DFT results

## Cu10Ni2Y in Fmmm, #69
r2SCAN meta-GGA results
reflectance (450 nm): 59 %
reflectance (550 nm): 62 %
reflectance (633 nm): 62 %
reflectance (650 nm): 63 %

## IrRuCaP2 in P3_221, #154
r2SCAN meta-GGA results
reflectance (450 nm): 49 %
reflectance (550 nm): 47 %
reflectance (633 nm): 47 %
reflectance (650 nm): 47 %

## ZnCuPdMg in F-43m, #216
r2SCAN meta-GGA results
reflectance (450 nm): 36 %
reflectance (550 nm): 80 %
reflectance (633 nm): 94 %
reflectance (650 nm): 94 %

## Pd7ZrAs2 in I4/mmm, #139
r2SCAN meta-GGA results
reflectance (450 nm): 53 %
reflectance (550 nm): 57 %
reflectance (633 nm): 57 %
reflectance (650 nm): 57 %

## Zr2HfScAs4 in P2/m, #10
r2SCAN meta-GGA results
reflectance (450 nm): 39 %
reflectance (550 nm): 36 %
reflectance (633 nm): 35 %
reflectance (650 nm): 35 %

## Ti4HfSe10 in P-3m1, #164
r²SCAN+rVV10 results
reflectance (450 nm): 30 %
reflectance (550 nm): 40 %
reflectance (633 nm): 46 %
reflectance (650 nm): 47 %

## Mo8VNb3 in Immm, #71
r2SCAN meta-GGA results
reflectance (450 nm): 58 %
reflectance (550 nm): 58 %
reflectance (633 nm): 59 %
reflectance (650 nm): 59 %

## SnRh3La3 in Cmcm, #63
r2SCAN meta-GGA results
reflectance (450 nm): 49 %
reflectance (550 nm): 49 %
reflectance (633 nm): 50 %
reflectance (650 nm): 50 %

## Zn2RhSr in R-3m, #166
r2SCAN meta-GGA results
reflectance (450 nm): 55 %
reflectance (550 nm): 61 %
reflectance (633 nm): 60 %
reflectance (650 nm): 60 %

## Ga3AgPd4Ba2 in P-4m2, #115
r2SCAN meta-GGA results
reflectance (450 nm): 44 %
reflectance (550 nm): 58 %
reflectance (633 nm): 57 %
reflectance (650 nm): 58 %

## AgSrSb2 in P4/nmm, #129
r²SCAN+rVV10 results
reflectance (450 nm): 22 %
reflectance (550 nm): 45 %
reflectance (633 nm): 63 %
reflectance (650 nm): 64 %

## CdPdRh2O6 in Cmmm
r2SCAN meta-GGA results
reflectance (450 nm): 33 %
reflectance (550 nm): 33 %
reflectance (633 nm): 26 %
reflectance (650 nm): 25 %

## Ga4IrRhLa2 in Amm2, #38
r2SCAN meta-GGA results
reflectance (450 nm): 49 %
reflectance (550 nm): 53 %
reflectance (633 nm): 55 %
reflectance (650 nm): 55 %

## Heusler InHfPd2
r2SCAN meta-GGA results
reflectance (450 nm): 37 %
reflectance (550 nm): 31 %
reflectance (633 nm): 49 %
reflectance (650 nm): 53 %

## Zn3Rh2Ti2 in C2/m, #12
r2SCAN meta-GGA results
reflectance (450 nm): 47 %
reflectance (550 nm): 52 %
reflectance (633 nm): 53 %
reflectance (650 nm): 53 %

## InZn4La2Si3 in P-4m2, #115
r2SCAN meta-GGA results
reflectance (450 nm): 56 %
reflectance (550 nm): 56 %
reflectance (633 nm): 57 %
reflectance (650 nm): 57 %